* HfO₂(1̄11) (monoclinic, fluorinated surface, 18.3 F/nm²), ligand transfer F* + TiCl4 → Cl* + TiFCl3, which hands Cl to a top Hf atom (originally bonded to 5 F and 3 O; already with 2 Cl in place of as many F; already 2.8 Å from its original site), periodic surface cell, 1.31 nm² in area: r2SCAN+rVV10 (remark: the starting surface has a lower form; the surface is metastable, as it has a lower form) equilibrium length of the newly formed Cl-Hf bond in the optimized product structure 2.56 angstrom